Simulation summary

SrAuAs in P63/mmc, -3% biaxial strain in the (10-10) plane by PET-OMat-S (machine-learned potential) -> energy relative to the unstrained cell 14.39 meV/atom, mean in-plane stress, positive in tension -3.131 GPa
ordered W0.5Mo0.5S1.5Te0.5 in P3m1, biaxially strained by +1.5% in the (0001) plane by PBE+D3(BJ) -> energy relative to the unstrained cell 6.349 meV/atom, mean in-plane stress, positive in tension 3.647 GPa
CLYC (Cs2LiYCl6), ε_[110] = +2%, uniaxial by r2SCAN meta-GGA -> energy relative to the unstrained cell 1.093 meV/atom, uniaxial stress, positive in tension 0.588 GPa
NiSi2 in Fm-3m, -1.2% biaxial strain in the (001) plane by GFN1-xTB (tight binding) -> energy relative to the unstrained cell 0.028 meV/atom, mean in-plane stress, positive in tension 0.149 GPa